Simulation summary

1. Re on Pd's site in amorphous Pd80Si20, mean over sites: RPBE on r²SCAN geometries (remark: not checked against measurements; a learned potential made the glass; some hops differ from the host atom's; only 1 site gave a value; sites were chosen for an easy hop of the host's atom) defect-pair binding energy with a neighbouring V_Pd (positive: attractive, negative: repulsive) -0.30 eV